Task: estimate the SevenNet-0 (machine-learned potential) result for Hf2BiKO6 (P4/mmm).
Answer: stiffness matrix element C44 63.81 GPa, ν_VRH 0.296, isotropic aggregate VP 5.702 km s⁻¹, vt (polycrystal) 3.070 km s⁻¹ and elastic Debye temperature θD 423.0 K

Task: estimate the PET-OMat-S (machine-learned potential) result for PdMnSbBi (P3m1).
Answer: stiffness matrix element C44 30.64 GPa